Computed values

Formula, Space group, Functional, Incompressibility [GPa]
inverse Heusler Fe2CoSi, F-43m, r2SCAN, 216